Simulation summary

PBE+D3(BJ) predicts that V_{Se}^0 (site 1 of 3) in Ga4Se3S (space group No. 156) (32 atoms per supercell) has a mean outward shift of the defect site's first shell of neighbours of -0.215 Å and a largest shift of a host atom of 0.221 Å.
PET-OMat-S (machine-learned potential) gives the (11-20) surface of In2AlSb3 (space group P3m1) (9.1 Å film) a surface energy of 0.39 J/m².
PBEsol predicts that v_{N}^0 in V2ScN2Br (space group No. 187) (24 atoms per supercell) has a mean outward shift of the defect site's first shell of neighbours of 0.168 Å and a largest shift of a host atom of 0.171 Å.
PBEsol predicts that In_{Zn} (site 5 of 6) in Zn6S5Se (space group No. 156) (1 out of 18) has a lattice constant a of 3.846 Å, a lattice constant c of 18.97 Å, a mean distance from the doped site to its 4 nearest neighbours of 2.628 Å and a change in volume per atom of 2.700 %.
PBE predicts that strontium subnitride(11-20) (space group No. 166) (t_film = 9.6 Å) has a mean distance to the nearest neighbour of 2.434 Å, a distance between the film's outermost nuclei of 7.766 Å and a shortest distance between two atoms of 2.346 Å.
rVV10 predicts that γ-gallium selenide (space group No. 160) has an energy of formation of -0.56 eV per atom. Measurements on GaSe (phase not stated) find a formation enthalpy of -38.5 kcal/mol (298 K).
PBE+D3(BJ) predicts that a two-dimensional structure of PdTa2S6 (space group No. 12) (1 ML) has a cleavage energy of 0.52 J/m².
PBEsol+U gives VMgPO6 (space group No. 8) (remark: doubtful) a mean electron mass of 2.59 electron masses.
HSE06+D3(BJ) predicts that Ga5PAs4(11-20) (space group No. 160) (t_film = 6.0 Å) has a computed band gap of 0.93 eV. Measurements on GaP0.2As0.8 (alloy, F-43m) find a band gap of 1.67 eV (polycrystal, 1e+17 carriers per cm³, 300 K, direct, electroreflectance).
LDA gives the (100) facet of stishovite (silica) (space group No. 136) (t_film = 16.9 Å) (remark: doubtful: it includes the strain energy of another functional's geometry) a surface energy of 1.61 J/m². Experiment gives SiO2 (phase not stated) a mean surface energy of 0.287 J/m² (surface free energy in vacuo).
PBE gives fluorite-type platinum dialuminide(311) (space group No. 225) (t_film = 10.7 Å) a computed band gap of 0.00 eV. In the lab, bulk PtAl2 (Fm-3m) shows a band gap of 0 eV (a metal, no gap).
PBE predicts that V_{O}^0 (site 5 of 5) in Zn3Mg2O5 (space group No. 160) (30 atoms per supercell) has a mean outward shift of the defect site's first shell of neighbours of -0.060 Å and a largest shift of a host atom of 0.282 Å.
SCAN gives Ag3LiPt2H4 (space group No. 5) a density of states within about 0.4 eV of the Fermi level of 0.114 states/eV per atom.
PBEsol predicts that Cu_{Zn} (next to 4 Se) in Zn3CdS2Se2 (space group No. 8) (ε_biaxial = +2.4%, strain plane (11-20) in the ordered-cell basis, doping level 1/12) (remark: doubtful) has a net spin moment of the cell of 0.098 μB and a largest spin moment on one atom of 0.031 μB.
PBE predicts that Li2GeSeS2 (space group No. 9) (remark: doubtful) has a mean electron mass of 0.55 electron masses.
MEAM (force field) gives the (110) surface of MnFe2Co (space group P4mm) (5.9 Å film) a surface energy of 2.05 J/m².